DFT results

1. 2H-AlN, pair made of a carbon substitutional on nitrogen and a calcium substitutional on aluminum (C_N–Ca_Al), charge -1, spin 1/2, about C3v symmetry, nucleus: Al with 4 N at 1.90 to 1.93 Å, 2.67 Å from the atom with the most spin: DD-PBE0 on HSE06 geometries (remark: the isotropic part lacks core polarization) isotropic ²⁷Al hyperfine coupling a -12.2 MHz, axial ²⁷Al hyperfine coupling b (A∥ = a + 2b) 1.05 MHz
2. α-Al2O3, pair made of a fluorine substitutional on oxygen and a fluorine substitutional on oxygen (F_O–F_O), charge -1, spin 1/2, about C1 symmetry, nucleus: Al with 1 F at 1.89 Å and 2 O at 1.89 to 1.93 Å, with the most spin: HSE06 (remark: this charge is never the stable one; the isotropic part lacks core polarization) isotropic ²⁷Al hyperfine coupling a 3.07 MHz, axial ²⁷Al hyperfine coupling b (A∥ = a + 2b) 34.0 MHz